Task: estimate the r2SCAN+rVV10 result for an N atom (in C8H24N4Ta; bonded to 2 C and Ta) of the adsorbed product of the step Ta(NMe2)5 → Ta(NMe2)4* + NMe2* on adsorbate-free Ru (0001) facet (coverage 0.99 per nm²) (remark: the product may have lower forms).
Answer: shortest N–C bond 1.44 Å, largest bond length d(N–C) 1.45 Å, d(N–Ta) 2.08 Å and vertical distance above the highest heavy atom of the adsorbate-free surface 4.4 Å

Task: estimate the HSE06 result for a gallium interstitial (Ga(i)) in monoclinic gallium oxide (net spin 1 μB at charge +2 and 0 μB at charge +1) (remark: one charge is never the lowest (negative U); the host also self-traps holes; from an extrapolated curve; such barriers missed their lab check, and real ones can be far lower).
Answer: hole capture barrier from Marcus theory (initial charge state +1) 1.29 eV

Task: estimate the RPBE on rescaled rev-vdW-DF2 geometries result for the (112) slab of tetragonal WSi2 with one Ga atom substituted at the W site 3.1 Å below its Si-terminated surface (remark: the same calculation in rev-vdW-DF2 missed its lab check on pure metals).
Answer: E_form(Ga_W) with respect to GaH3(g) − 3/2 H2(g) and solid W 1.56 eV and solute segregation energy (zero at the corresponding site 5.1 Å deep, negative where this site is more stable) -0.43 eV

Task: estimate the r2SCAN+rVV10 result for the etch step F2(g) → 2 F (together on 1 Hf) (F2 breaking its F-F bond) on clean amorphous HfO2 surface (1.19 nm² cell) (remark: not checked against measurements; one patch of a glass that a learned potential made).
Answer: reaction energy relative to the separated reactants -3.97 eV